Computed values

Crystal  Space group  Case  Theory  Remark  Result
RbSbTe2  R3m, #160  -  r2SCAN  -  lowest optical phonon at the zone centre (negative if imaginary) 51.32 cm⁻¹
ordered Au2Zn0.5Cd0.5O4  F-43m, #216  -  SevenNet-l3i5 (machine-learned potential)  -  lowest optical phonon at the zone centre (negative if imaginary) -339.4 cm⁻¹
Sn2CuNiPd4  Pmmm, #47  [010]–[001] shear strain: +3%  PBEsol  -  lowest optical phonon at the zone centre (negative if imaginary) 90.36 cm⁻¹
CH3Cl  P21/c, #14  at 4 GPa  LDA  -  lowest optical phonon at the zone centre (negative if imaginary) 63.34 cm⁻¹
HfZrNi4  P-3m1  -  PBEsol  -  lowest optical phonon at the zone centre (negative if imaginary) 64.21 cm⁻¹
Al2Ga2Co3  R-3m, #166  -  PET-OMat-S (machine-learned potential)  -  lowest optical phonon at the zone centre (negative if imaginary) 116.5 cm⁻¹
ordered ZnSe0.125S0.375Te0.5  C2, #5  -  Stillinger-Weber (force field)  -  lowest optical phonon at the zone centre (negative if imaginary) 71.91 cm⁻¹
C9H5F3MoO3  P1, #1  at 4 GPa  HSE06+D3(BJ)  -  lowest optical phonon at the zone centre (negative if imaginary) 55.64 cm⁻¹
ordered Hg0.5Zn0.5S0.5Se0.5  P63mc, #186  -  MACE-MPA-0 (machine-learned potential)  -  lowest optical phonon at the zone centre (negative if imaginary) 22.05 cm⁻¹
Sc2GaAlN4  P4mm  -  PBEsol  -  lowest optical phonon at the zone centre (negative if imaginary) 68.60 cm⁻¹
Pt6MnLi5  Immm, #71  -  SevenNet-0 (machine-learned potential)  not the ground state  lowest optical phonon at the zone centre (negative if imaginary) 57.75 cm⁻¹
Pt5PbGe  P4/mmm  -  LDA  -  lowest optical phonon at the zone centre (negative if imaginary) 67.06 cm⁻¹
Sc5LuSiSe3S2  Cm, #8  -  PET-OMat-S (machine-learned potential)  -  lowest optical phonon at the zone centre (negative if imaginary) 91.58 cm⁻¹
MgZnSi2O6  P3m1  -  MACE-MPA-0 (machine-learned potential)  -  lowest optical phonon at the zone centre (negative if imaginary) 84.47 cm⁻¹
Zn2GaZr  I4/mmm, #139  -  PET-OMAD-S (machine-learned potential)  -  lowest optical phonon at the zone centre (negative if imaginary) 18.47 cm⁻¹
Au2TaNb2  I4/mmm, #139  -  PET-MAD-S 1.6 (machine-learned potential)  -  lowest optical phonon at the zone centre (negative if imaginary) 90.70 cm⁻¹
C4H3BrN2  P21/c, #14  at 2 GPa  PET-OMat-S+D3(BJ) (machine-learned potential)  -  lowest optical phonon at the zone centre (negative if imaginary) -68.82 cm⁻¹
Ba2NbIrO6  Fm-3m  -  r2SCAN  -  lowest optical phonon at the zone centre (negative if imaginary) 122.0 cm⁻¹
HgKN3O6  R3, #146  -  r2SCAN  -  lowest optical phonon at the zone centre (negative if imaginary) 60.03 cm⁻¹
ordered Ti0.75Zr0.25O2  P-42m, #111  -  PBEsol  -  lowest optical phonon at the zone centre (negative if imaginary) -147.1 cm⁻¹; mean electronic relative permittivity 7.290; long-wavelength refractive index (mean over directions) 2.700; birefringence (extraordinary less ordinary index) -0.327
ordered Cd0.5Hg0.25Zn0.25S  Pm, #6  -  Stillinger-Weber (force field)  -  lowest optical phonon at the zone centre (negative if imaginary) 77.40 cm⁻¹
Zn2AlSbO6  R3, #146  -  PBEsol  -  lowest optical phonon at the zone centre (negative if imaginary) 112.2 cm⁻¹; mean electronic relative permittivity 4.346; long-wavelength refractive index (mean over directions) 2.085; birefringence (extraordinary less ordinary index) -0.030
SnFeTi  P63/mmc, #194  -  PET-OMat-S (machine-learned potential)  -  lowest optical phonon at the zone centre (negative if imaginary) -100.5 cm⁻¹
Hg2Cd5S7  R3m, #160  -  Stillinger-Weber (force field)  -  lowest optical phonon at the zone centre (negative if imaginary) 32.13 cm⁻¹
HfSiSe (hafnium silicon selenide)  P4/nmm, #129  biaxially strained by -1% in the (100) plane  PET-OMat-S (machine-learned potential)  -  lowest optical phonon at the zone centre (negative if imaginary) 88.99 cm⁻¹
Au4TaMg3  P4/mmm, #123  -  PBEsol  -  lowest optical phonon at the zone centre (negative if imaginary) 46.05 cm⁻¹
ordered Ge0.75Sn0.25Se0.5Te0.5  P4/mmm, #123  -  PET-OMAD-S (machine-learned potential)  -  lowest optical phonon at the zone centre (negative if imaginary) -112.2 cm⁻¹
AlSiO3  P-31m, #162  -  SevenNet-l3i5+D3(BJ) (machine-learned potential)  -  lowest optical phonon at the zone centre (negative if imaginary) 230.3 cm⁻¹
Al2InZnMg  I4mm, #107  -  PET-OMAD-S (machine-learned potential)  -  lowest optical phonon at the zone centre (negative if imaginary) 75.50 cm⁻¹
RuNdCa2O6  Fm-3m, #225  -  PBEsol  doubtful  lowest optical phonon at the zone centre (negative if imaginary) -217.4 cm⁻¹
PtRhScMg  F-43m, #216  -  HSE06  -  lowest optical phonon at the zone centre (negative if imaginary) 139.0 cm⁻¹
ordered MnIn0.5Al0.5  P4/mmm, #123  -  MACE-MPA-0 (machine-learned potential)  -  lowest optical phonon at the zone centre (negative if imaginary) 112.9 cm⁻¹